Relaxed structures from a DFT study of these cases:
- an O vacancy with added F near the interface of Al2O3 on Ga-terminated GaAs(001)
- an O vacancy near the interface of Al2O3 on Ga-terminated GaAs(001)

They can include metastable forms and reference structures, such as a clean host or a free molecule. Learned potentials proposed many of the starting structures, and made any amorphous part.

A periodic cell (Al56As48FGa56H2O95, charge -1), relaxed in r2SCAN:
258
Lattice="11.3358 0 0 0 11.3358 0 -0.0466 0.1965 31.2178" pbc="T T T"
Ga 8.159 2.873 0.172
Ga 8.672 8.634 0.17
Ga 2.619 8.807 0.185
Ga 0.166 11.19 0.206
Ga 5.71 5.384 0.303
Ga 5.333 0.487 0.484
Ga 2.964 3.008 0.884
As 9.844 4.311 1.401
As 6.994 7.241 1.426
As 1.303 7.155 1.461
As 1.359 1.427 1.747
As 9.934 10.05 1.698
As 4.115 10.091 1.675
As 7.014 1.548 1.83
As 4.418 4.418 2.079
Ga 8.439 5.777 2.871
Ga 11.25 2.979 2.969
Ga 11.329 8.545 3.027
Ga 5.628 8.621 2.962
Ga 8.498 0.086 3.125
Ga 2.728 5.876 3.05
Ga 2.783 0.101 3.197
Ga 5.758 2.941 3.393
As 1.354 4.363 4.445
As 9.86 7.142 4.416
As 9.885 1.576 4.488
As 4.195 7.265 4.466
As 1.355 9.983 4.526
As 7.031 9.996 4.477
As 4.211 1.505 4.616
As 7.182 4.456 4.58
Ga 11.289 0.114 5.894
Ga 2.763 2.968 5.934
Ga 5.621 5.825 5.886
Ga 11.278 5.766 5.881
Ga 2.802 8.627 5.943
Ga 8.465 8.568 5.872
Ga 5.648 0.074 5.963
Ga 8.52 2.97 5.967
As 1.362 1.516 7.349
As 7.065 1.538 7.344
As 4.216 4.389 7.318
As 1.367 7.189 7.324
As 7.037 7.199 7.347
As 9.873 10.016 7.302
As 9.914 4.369 7.383
As 4.215 10.018 7.382
Ga 8.479 0.099 8.737
Ga 5.621 2.954 8.748
Ga 2.8 5.793 8.743
Ga 2.789 0.103 8.778
Ga 11.295 2.926 8.785
Ga 8.45 5.767 8.766
Ga 5.632 8.607 8.788
Ga 11.295 8.619 8.75
As 1.393 4.358 10.146
As 4.217 1.524 10.174
As 9.874 1.494 10.202
As 7.036 4.349 10.205
As 4.194 7.206 10.202
As 9.862 7.204 10.168
As 1.375 10.018 10.216
As 7.069 10.039 10.167
Ga 11.311 5.782 11.54
Ga 5.655 0.104 11.584
Ga 2.772 2.932 11.564
Ga 8.425 2.879 11.624
Ga 5.622 5.799 11.611
Ga 8.455 8.619 11.604
Ga 11.301 0.105 11.65
Ga 2.788 8.605 11.675
As 9.918 4.326 12.923
As 1.395 1.548 13.048
As 4.164 4.355 12.953
As 1.338 7.138 13.05
As 7.004 7.264 13.037
As 4.271 10.055 13.035
As 7.009 1.47 13.101
As 9.89 9.987 13.058
Ga 8.5 5.768 14.242
Ga 2.897 0.173 14.439
Ga 5.501 2.954 14.406
Ga 11.297 2.993 14.449
Ga 2.792 5.713 14.447
Ga -0.019 8.594 14.509
Ga 8.444 11.325 14.507
Ga 5.558 8.62 14.585
As 7.002 4.452 15.576
As 9.887 1.5 15.811
As 9.841 7.044 15.834
As 1.595 9.977 15.787
As 4.009 7.214 15.882
As 4.126 1.658 15.999
As 1.382 4.32 15.977
As 7.087 9.962 16.094
Ga 8.226 2.9 16.893
Ga 0.24 0.197 16.991
Ga 5.614 5.832 17.03
Ga 5.807 0.402 17.244
Ga 0.168 5.968 17.345
Ga 8.2 8.02 17.352
Ga 2.39 2.728 17.65
Ga 2.637 8.589 17.717
O 7 1.78 17.879
O 0.908 7.672 17.919
H 5.014 4.801 18.036
O 6.661 7.154 17.956
O 1.298 1.235 18.22
O 11.186 10.391 18.426
O 8.7 3.699 18.46
O 4.287 8.353 18.655
O 4.758 11.259 18.703
Al 11.106 8.69 18.83
O 11.261 5.067 18.943
O 9.429 7.987 18.863
O 2.834 3.877 19.064
O 2.339 9.978 19.245
Al 7.529 2.419 19.505
Al 5.803 7.6 19.552
Al 1.123 11.277 19.587
Al 10.026 3.857 19.686
Al 4.064 9.726 19.806
Al 5.179 0.795 20.14
O 6.365 3.755 20.098
Al 4.348 4.041 20.196
Al 1.379 4.748 20.184
O 6.894 0.753 20.311
O 9.126 2.285 20.301
O 4.887 6.03 20.306
O 1.871 6.604 20.329
O 6.079 9.311 20.307
O 0.333 3.154 20.384
O 7.32 6.882 20.407
Al 8.864 7.655 20.572
O -0.014 8.596 20.603
O 4.327 2.219 20.777
Al 7.216 5.173 20.822
O 10.883 11.256 20.758
O 9.031 4.894 20.854
O 1.842 0.874 21.052
Al 3.432 6.698 21.136
O 8.71 9.331 21.108
O 3.852 8.44 21.19
Al 7.289 10.459 21.16
O 4.278 10.991 21.213
Al 9.731 1.102 21.348
O 3.028 4.651 21.368
Al 0.555 7.069 21.452
Al 10.375 9.787 21.587
Al 0.898 2.213 21.722
O 0.303 5.273 21.677
Al 3.372 1.135 21.883
O 9.89 7.105 22.012
O 8.544 0.206 22.195
Al 9.978 5.228 22.39
Al 4.908 9.264 22.371
O 6.76 5.174 22.543
O 10.763 1.783 22.628
O 6.43 10.286 22.806
O 2.126 2.753 22.909
O 3.461 6.561 23.028
O 5.978 7.852 23.018
O 1.002 7.653 23.083
O 6.654 2.058 23.229
Al 2.906 4.552 23.166
O 9.033 3.788 23.264
Al 5.357 6.162 23.326
O 10.73 9.659 23.311
O 3.956 0.772 23.511
Al 7.254 3.739 23.488
O 4.607 4.384 23.619
Al 7.636 0.343 23.723
O 3.634 9.356 23.714
Al 10.588 7.609 23.801
Al 9.849 2.412 24.004
O 10.598 5.799 24.012
Al 7.132 8.839 24.026
Al 2.495 7.892 24.058
O 1.484 0.626 24.333
Al 5.331 1.552 24.263
O 8.749 7.84 24.526
Al 0.348 10.619 24.478
O 8.189 10.197 24.555
Al 3.013 10.843 24.574
Al 1.549 2.572 24.683
O 1.971 4.463 24.726
O 8.739 1.369 24.815
O 11.152 3.023 24.971
O 5.392 6.242 25.079
O 1.653 9.593 25.131
O 6.408 0.454 25.202
O 6.883 4.114 25.155
Al 5.091 4.407 25.373
Al 10.959 4.763 25.361
O 4.701 2.602 25.477
Al 9.394 9.385 25.497
O 10.864 8.034 25.601
O 6.086 8.953 25.562
O 2.17 7.157 25.727
O 10.515 10.781 25.758
O 3.979 11.353 26.015
O 9.365 5.101 26.201
Al 9.288 7.075 26.336
Al 5.859 7.361 26.293
Al 7.85 1.019 26.414
O 2.053 2.242 26.414
Al 5.661 10.494 26.378
Al 2.256 5.466 26.451
F 7.493 6.74 26.479
Al 3.748 1.727 26.615
O 3.888 4.732 26.607
Al 1.142 8.528 26.583
Al 7.73 4.349 26.725
O 0.525 5.099 26.832
O 7.947 2.625 27.065
O 8.832 8.824 27.075
Al 10.606 10.921 27.52
O 4.748 7.208 27.6
O 6.712 11.477 27.609
O 6.286 4.881 27.661
O 9.124 0.515 27.832
Al 0.882 2.229 27.811
O 2.425 9.022 27.79
O 9.975 6.809 27.949
O 0.121 9.45 27.915
O 4.994 9.811 27.917
O 10.693 3.048 28.018
O 0.701 0.503 28.077
Al 10.404 5.082 28.106
O 4.454 1.735 28.208
Al 4.495 5.501 28.152
O 2.646 5.618 28.389
Al 9.035 2.614 28.465
Al 3.95 8.5 28.482
O 8.684 4.446 28.623
Al 4.955 11.348 28.749
Al 8.952 8.047 28.823
Al 1.603 10.316 28.787
O 1.947 2.875 29.078
Al 7.098 5.409 29.228
O 7.551 7.078 29.21
Al 7.774 11.401 29.218
O 3.135 11.33 29.265
Al 3.234 1.754 29.518
Al 1.754 4.687 29.564
O 0.065 5.249 29.629
O 8.441 9.779 29.721
O 5.195 5.587 29.772
O 8.332 1.825 29.901
O 6.093 11.468 30.094
O 3.702 8.39 30.167
H 10.75 0.874 30.318
O 9.855 7.706 30.518
O 1.216 10.092 30.56
O 7.132 4.527 30.842
O 4.035 2.009 31.04
Ga 10.87 6.259 31.141
O 2.246 4.585 31.178

A periodic cell (Al56As48FGa56H2O95, charge -1), relaxed in r2SCAN:
258
Lattice="11.3358 0 0 0 11.3358 0 -0.0466 0.1965 31.2178" pbc="T T T"
Ga 8.162 2.755 0.246
Ga 8.674 8.703 0.158
Ga 2.588 8.821 0.231
O 1.706 4.069 0.275
Ga 5.804 5.505 0.293
Ga 0.142 11.254 0.317
Ga 5.281 0.472 0.495
Ga 2.864 2.903 0.993
As 9.818 4.297 1.377
As 1.267 7.155 1.473
As 7.069 7.265 1.48
As 4.113 10.055 1.708
As 9.903 10.059 1.743
As 1.342 1.329 1.926
As 6.976 1.471 1.876
As 4.378 4.452 1.939
Ga 8.466 5.743 2.911
Ga 11.224 2.97 2.985
Ga 2.703 5.846 3.031
Ga 5.619 8.603 3.001
Ga 11.304 8.534 3.052
Ga 8.457 0.049 3.196
Ga 5.706 2.976 3.323
Ga 2.794 11.344 3.301
As 1.336 4.351 4.446
As 9.856 7.125 4.446
As 9.855 1.565 4.509
As 4.171 7.227 4.464
As 7.007 9.96 4.531
As 4.212 1.512 4.611
As 7.142 4.437 4.567
As 1.33 9.922 4.588
Ga 11.267 0.1 5.914
Ga 2.744 2.949 5.938
Ga 11.277 5.749 5.904
Ga 5.6 5.804 5.896
Ga 8.451 8.536 5.911
Ga 5.633 0.079 5.984
Ga 8.481 2.954 5.975
Ga 2.793 8.575 5.98
As 4.198 4.368 7.323
As 9.859 9.998 7.318
As 1.346 1.502 7.355
As 7.05 1.525 7.365
As 9.89 4.352 7.38
As 1.357 7.155 7.358
As 7.014 7.171 7.363
As 4.198 10.006 7.384
Ga 2.771 0.087 8.788
Ga 8.468 0.084 8.755
Ga 5.602 2.941 8.762
Ga 11.275 2.912 8.789
Ga 8.435 5.745 8.78
Ga 2.793 5.765 8.768
Ga 5.616 8.597 8.797
Ga 11.284 8.604 8.768
As 4.201 1.508 10.177
As 9.862 1.481 10.208
As 1.376 4.337 10.152
As 7.02 4.333 10.213
As 4.182 7.193 10.209
As 9.847 7.189 10.17
As 1.362 10.005 10.225
As 7.054 10.024 10.172
Ga 11.301 5.771 11.543
Ga 5.642 0.093 11.589
Ga 2.761 2.917 11.572
Ga 8.411 2.865 11.633
Ga 5.612 5.789 11.622
Ga 8.442 8.605 11.61
Ga 11.29 0.095 11.66
Ga 2.777 8.593 11.685
As 9.905 4.319 12.917
As 1.387 1.537 13.048
As 4.152 4.345 12.955
As 1.325 7.127 13.05
As 6.993 7.254 13.039
As 4.262 10.043 13.034
As 6.995 1.457 13.102
As 9.876 9.974 13.055
Ga 8.493 5.76 14.243
Ga 2.896 0.168 14.439
Ga 5.494 2.949 14.412
Ga 11.29 2.992 14.44
Ga 2.781 5.705 14.452
Ga 11.303 8.584 14.511
Ga 8.429 11.308 14.507
Ga 5.548 8.612 14.592
As 7.002 4.447 15.574
As 9.881 1.492 15.781
As 9.83 7.038 15.835
As 1.578 9.979 15.772
As 3.991 7.218 15.877
As 4.118 1.65 15.993
As 1.363 4.319 15.968
As 7.081 9.944 16.097
Ga 8.241 2.892 16.879
Ga 0.217 0.194 16.976
Ga 5.591 5.824 17.015
Ga 5.814 0.401 17.233
Ga 0.158 5.972 17.349
Ga 8.195 7.995 17.373
Ga 2.363 2.719 17.636
Ga 2.613 8.625 17.707
O 7.034 1.75 17.85
H 4.946 4.741 17.925
O 0.886 7.687 17.903
O 6.639 7.144 17.951
O 1.266 1.236 18.199
O 8.724 3.668 18.449
O 11.149 10.394 18.403
O 4.297 8.44 18.609
O 4.768 11.278 18.697
Al 11.079 8.695 18.828
O 11.224 5.078 18.938
O 9.409 7.966 18.89
O 2.808 3.869 19.023
O 2.314 10.004 19.211
Al 7.533 2.433 19.478
Al 5.753 7.625 19.528
Al 1.081 11.284 19.576
Al 9.98 3.913 19.741
Al 4.025 9.777 19.792
O 6.33 3.772 19.921
Al 5.187 0.821 20.133
Al 4.347 4.052 20.107
O 4.824 6.046 20.127
Al 1.304 4.767 20.194
O 6.902 0.769 20.304
O 1.818 6.599 20.313
O 9.084 2.353 20.374
O 0.3 3.16 20.387
O 7.243 6.93 20.426
O 6.038 9.334 20.407
Al 8.818 7.653 20.615
O 0.027 8.66 20.579
O 4.331 2.251 20.743
Al 7.112 5.191 20.744
O 10.846 11.29 20.737
O 8.942 4.992 20.838
O 1.84 0.872 21.023
Al 3.415 6.684 21.038
O 3.841 8.43 21.138
O 8.707 9.362 21.092
Al 7.314 10.508 21.195
O 4.26 11.033 21.194
O 3.024 4.66 21.303
Al 9.714 1.141 21.377
Al 0.494 7.085 21.436
Al 10.38 9.797 21.584
Al 0.874 2.188 21.692
O 0.183 5.304 21.658
Al 3.371 1.19 21.858
O 9.95 7.24 22.031
O 8.539 0.237 22.225
Al 5.021 9.244 22.25
O 6.335 4.968 22.317
Al 9.796 5.333 22.496
O 10.809 1.71 22.674
O 2.127 2.738 22.846
O 6.456 10.303 22.83
O 3.521 6.56 22.913
O 1.051 7.705 23.028
O 6.024 7.837 23.037
Al 2.891 4.482 23.063
O 9.086 3.661 23.204
O 6.718 2.155 23.272
F 8.259 5.828 23.321
Al 5.329 6.141 23.324
O 10.751 9.725 23.324
Al 7.319 3.92 23.436
O 4.004 0.888 23.494
O 3.727 9.413 23.596
Al 7.635 0.375 23.757
O 4.468 4.333 23.753
Al 2.637 7.934 23.8
Al 10.662 7.635 23.855
Al 9.868 2.37 24.028
O 10.699 5.848 24.059
Al 7.142 8.85 24.071
O 1.524 0.683 24.313
Al 5.362 1.717 24.265
Al 0.394 10.675 24.468
Al 3.101 10.902 24.472
Al 1.525 2.552 24.639
O 1.911 4.456 24.585
O 8.218 10.208 24.567
O 8.82 7.874 24.705
O 8.764 1.354 24.881
O 11.148 3.032 25.015
O 1.775 9.684 25.015
O 6.821 4.224 25.107
O 5.291 6.272 25.087
O 6.397 0.517 25.208
Al 10.923 4.787 25.388
Al 5.008 4.446 25.455
O 2.334 7.186 25.484
Al 9.472 9.43 25.503
O 4.747 2.637 25.611
O 11.034 8.194 25.604
O 6.111 8.955 25.614
O 10.624 10.803 25.828
Al 2.236 5.467 26.024
O 3.974 11.369 25.98
Al 1.348 8.472 26.241
O 9.424 5.121 26.328
Al 5.866 7.331 26.329
Al 7.775 1.171 26.417
O 2.053 2.305 26.394
Al 5.651 10.527 26.359
Al 9.004 7.119 26.474
Al 3.721 1.711 26.625
Al 7.628 4.59 26.641
O 3.731 4.867 26.682
O 0.632 5.229 26.78
O 7.373 6.521 26.784
O 7.932 2.805 27.042
O 8.891 8.946 27.11
O 6.676 0.173 27.62
O 4.622 7.234 27.584
Al 10.543 11.095 27.558
O 9.075 0.689 27.82
Al 0.879 2.303 27.781
O 6.071 4.558 27.76
O 2.106 9.021 27.767
O 4.863 9.832 27.864
O 0.711 0.558 28.032
O 10.694 3.158 28.01
O 9.958 6.927 27.992
Al 10.43 5.182 28.082
O 4.366 1.682 28.246
Al 4.522 5.542 28.263
Al 9.027 2.673 28.429
Al 3.768 8.543 28.395
O 11.022 9.71 28.524
O 8.671 4.522 28.779
Al 9.669 8.555 28.756
Al 4.866 11.32 28.768
Al 1.436 10.359 28.916
O 1.872 2.831 29.141
O 3.111 5.34 29.215
Al 7.715 11.466 29.211
Al 6.985 4.875 29.255
O 3.043 11.282 29.3
Al 3.149 1.709 29.548
O 0.133 5.362 29.58
O 5.739 6.069 29.708
O 8.435 9.85 29.723
Al 1.733 4.566 29.815
O 8.299 1.858 29.882
O 3.533 8.46 30.078
O 6.031 11.455 30.097
H 10.783 0.966 30.411
O 9.795 7.73 30.471
O 1.189 10.145 30.709
O 6.892 4.217 30.892
O 3.943 1.964 31.078
Ga 10.868 6.263 31.126

A periodic cell (Al56As48FGa56H2O95, charge -1), relaxed in HSE06:
258
Lattice="11.3358 0 0 0 11.3358 0 -0.0466 0.1965 31.2178" pbc="T T T"
Ga 8.072 2.875 0.058
O 1.912 4.197 0.192
Ga 5.706 5.36 0.155
Ga 8.599 8.658 0.194
Ga 2.534 8.812 0.246
Ga 0.082 11.258 0.318
Ga 5.26 0.461 0.472
Ga 2.88 2.912 0.969
As 9.723 4.272 1.414
As 6.932 7.214 1.387
As 1.218 7.129 1.465
As 4.07 10.066 1.698
As 9.849 10.055 1.74
As 6.954 1.565 1.776
As 1.3 1.373 1.892
As 4.387 4.438 1.966
Ga 8.363 5.752 2.878
Ga 11.178 2.983 2.996
Ga 2.681 5.857 3.006
Ga 11.266 8.531 3.038
Ga 5.575 8.599 2.962
Ga 8.414 0.11 3.128
Ga 2.751 0.038 3.272
Ga 5.701 2.959 3.334
As 1.314 4.364 4.433
As 9.794 7.127 4.412
As 9.82 1.571 4.503
As 4.144 7.234 4.452
As 6.976 9.988 4.47
As 4.182 1.515 4.604
As 7.111 4.444 4.579
As 1.297 9.935 4.563
Ga 11.24 0.107 5.9
Ga 2.72 2.963 5.926
Ga 5.569 5.817 5.892
Ga 11.24 5.766 5.875
Ga 8.419 8.568 5.871
Ga 5.608 0.077 5.962
Ga 8.464 2.968 5.976
Ga 2.768 8.594 5.959
As 1.326 1.511 7.342
As 4.175 4.379 7.319
As 1.329 7.171 7.336
As 6.997 7.196 7.343
As 9.834 10.006 7.304
As 7.026 1.529 7.352
As 9.878 4.367 7.375
As 4.179 10.014 7.375
Ga 8.453 0.097 8.743
Ga 2.759 0.103 8.776
Ga 11.266 2.927 8.781
Ga 5.588 2.953 8.753
Ga 2.772 5.784 8.754
Ga 8.422 5.77 8.764
Ga 5.604 8.61 8.788
Ga 11.267 8.619 8.754
As 1.369 4.351 10.149
As 4.191 1.522 10.175
As 9.854 1.493 10.198
As 7.012 4.35 10.2
As 4.173 7.205 10.2
As 9.84 7.202 10.167
As 1.354 10.017 10.214
As 7.047 10.035 10.168
Ga 11.3 5.788 11.541
Ga 5.641 0.11 11.583
Ga 11.291 0.113 11.649
Ga 2.758 2.938 11.574
Ga 8.408 2.883 11.62
Ga 5.609 5.804 11.615
Ga 8.439 8.62 11.607
Ga 2.776 8.611 11.675
As 9.907 4.328 12.913
As 4.156 4.363 12.963
As 1.336 7.142 13.047
As 6.994 7.265 13.042
As 9.884 9.989 13.046
As 4.265 10.057 13.031
As 6.997 1.479 13.098
As 1.388 1.551 13.051
Ga 8.502 5.77 14.242
Ga 2.906 0.186 14.439
Ga 5.5 2.965 14.42
Ga 11.293 3.007 14.443
Ga 2.791 5.73 14.463
Ga -0.014 8.607 14.502
Ga 8.441 11.33 14.49
Ga 5.559 8.634 14.591
As 7.013 4.457 15.59
As 9.886 1.504 15.786
As 9.854 7.055 15.816
As 1.613 9.98 15.771
As 4.02 7.233 15.902
As 4.137 1.66 16.01
As 1.379 4.332 15.97
As 7.097 9.975 16.082
Ga 8.235 2.887 16.904
Ga 0.255 0.215 16.955
Ga 5.635 5.854 17.052
Ga 5.831 0.408 17.266
Ga 0.184 5.997 17.34
Ga 8.218 8.034 17.335
Ga 2.401 2.748 17.641
Ga 2.68 8.628 17.729
O 7.019 1.781 17.906
O 0.949 7.693 17.891
H 5.022 4.778 18.013
O 6.675 7.191 17.96
O 1.316 1.253 18.171
O 11.212 10.413 18.382
O 8.739 3.668 18.461
O 4.347 8.432 18.674
O 4.832 11.239 18.733
O 9.47 8.005 18.813
Al 11.141 8.717 18.786
O 11.259 5.114 18.937
O 2.845 3.894 19.05
O 2.358 10.007 19.221
Al 7.557 2.446 19.527
Al 1.134 11.315 19.547
Al 5.813 7.633 19.574
Al 10.026 3.9 19.705
Al 4.039 9.751 19.865
O 6.388 3.79 20.076
Al 4.406 4.037 20.136
Al 5.244 0.779 20.167
Al 1.377 4.768 20.156
O 4.953 6.055 20.222
O 6.956 0.74 20.35
O 0.35 3.184 20.33
O 1.917 6.575 20.327
O 9.116 2.348 20.377
O 7.35 6.957 20.401
Al 8.906 7.713 20.529
O 0.079 8.649 20.537
O 6.085 9.309 20.533
O 4.376 2.23 20.717
O 10.893 11.345 20.68
O 9.012 4.965 20.825
Al 7.181 5.25 20.812
O 1.873 0.905 20.991
O 8.809 9.41 20.993
Al 3.502 6.642 21.121
O 3.878 8.403 21.196
Al 7.387 10.474 21.246
O 4.293 11.027 21.223
Al 9.73 1.122 21.368
O 3.162 4.669 21.351
Al 0.571 7.086 21.406
Al 10.475 9.844 21.509
Al 0.91 2.228 21.658
O 0.31 5.282 21.668
Al 3.39 1.201 21.845
O 9.975 7.162 21.898
O 8.59 0.196 22.266
Al 5.072 9.175 22.326
Al 9.971 5.306 22.354
O 6.709 5.2 22.521
O 10.795 1.84 22.594
O 2.161 2.759 22.825
O 3.548 6.544 23.009
O 1.04 7.689 23.012
O 6.607 10.23 22.953
Al 3.031 4.499 23.124
O 6.636 2.077 23.165
O 9.026 3.861 23.211
O 6.015 7.814 23.165
O 10.912 9.85 23.189
Al 7.233 3.748 23.402
O 3.978 0.888 23.482
Al 5.39 6.129 23.527
O 3.744 9.409 23.613
Al 7.617 0.36 23.773
O 4.651 4.374 23.775
Al 10.595 7.753 23.753
Al 2.613 7.94 23.839
Al 9.845 2.484 23.929
O 10.46 5.936 24.003
O 8.907 8.419 24.104
Al 7.145 8.837 24.195
O 1.493 0.716 24.318
Al 5.316 1.73 24.273
Al 0.396 10.687 24.474
Al 3.082 10.908 24.45
Al 1.495 2.609 24.622
O 2 4.44 24.59
O 8.773 1.415 24.713
O 11.104 3.169 24.912
O 1.779 9.663 24.97
O 6.898 4.056 25.059
O 6.295 0.535 25.163
O 8.132 10.463 25.198
O 5.342 6.207 25.301
Al 10.715 4.888 25.357
O 2.252 7.156 25.505
O 10.997 8.207 25.511
O 4.641 2.652 25.583
F 7.634 6.999 25.556
Al 9.471 9.333 25.58
Al 5.128 4.422 25.699
O 6.047 8.924 25.696
O 10.667 10.726 25.88
O 3.913 11.369 25.968
Al 2.129 5.434 26.073
Al 1.283 8.475 26.207
Al 7.887 0.725 26.289
Al 5.578 10.51 26.346
O 1.978 2.287 26.392
O 9.227 5.109 26.35
Al 5.926 7.303 26.55
Al 3.658 1.698 26.604
Al 7.706 4.053 26.603
O 3.628 4.81 26.749
O 0.465 5.192 26.718
O 7.984 2.382 26.939
Al 8.653 6.914 26.991
O 8.908 8.719 27.157
O 6.129 4.414 27.376
O 4.458 7.269 27.593
Al 10.59 10.999 27.606
O 6.655 11.371 27.61
O 2.023 9.071 27.726
Al 0.856 2.243 27.788
O 9.084 0.466 27.893
O 7.129 6.702 27.902
O 4.76 9.843 27.851
O 10.639 3.024 27.975
O 0.714 0.508 28.091
Al 10.313 4.999 28.119
O 4.319 1.659 28.223
O 9.926 6.763 28.186
Al 4.002 5.691 28.267
Al 8.982 2.452 28.382
Al 3.648 8.599 28.369
O 8.524 4.286 28.532
O 11.01 9.627 28.589
O 2.403 5.711 28.841
Al 4.843 11.311 28.754
Al 6.837 5.127 28.864
Al 9.68 8.472 28.856
Al 1.432 10.334 28.966
O 1.858 2.842 29.125
Al 7.678 11.348 29.189
O 3.026 11.275 29.342
Al 3.124 1.697 29.541
O 5.18 5.573 29.581
O 11.184 5.078 29.712
O 8.392 9.75 29.745
Al 1.547 4.57 29.76
O 8.247 1.779 29.869
O 3.426 8.476 30.05
O 6 11.409 30.086
H 10.731 0.977 30.41
O 7.068 4.528 30.636
O 9.785 7.706 30.57
O 1.154 10.161 30.747
O 3.937 1.974 31.056
Ga 10.76 6.189 31.183
